Calculated properties

With HSE06-D3(BJ)//r²SCAN+rVV10 with a CCSD(T) cluster correction, we obtain for the reaction O-SiH(NMe2)2* + OH → O-SiH(NMe2)(OH)* + NMe2 (ligand's substitution by a radical; following O-H* + SiH(NMe2)3 → O-SiH(NMe2)2* + HNMe2; the grafted Si is bonded to one O of the surface) on OH-terminated α-cristobalite SiO₂(101) with 4.9 OH nm⁻² as single silanols (in-plane supercell area of 1.63 nm²) (remark: not checked against measurements; a higher saddle may lie on the way; an electron probably moves, or a bond changes, on adsorption; the surface has already gained unpaired spins) a transition-state energy above the adsorbed reactants of 0.25 eV.
Calculations on the reaction Si3H8(g) → Si3H7* + H* (dissociative adsorption) at neighbouring atoms of two dimers in one row (bare Ge and bare Ge) on adsorbate-free Ge(001)-(2×1) (A = 2.56 nm² per surface cell) with HSE06-D3(BJ)//r²SCAN+rVV10 (remark: r2SCAN+rVV10 missed its lab check on barriers) yield a transition-state energy relative to the adsorbed state of 0.70 eV, a transition-state energy relative to the separated reactants of -0.40 eV, a reverse activation energy of 1.61 eV and an effective energy barrier (largest climb from any state to any later state on the path) of 0.70 eV.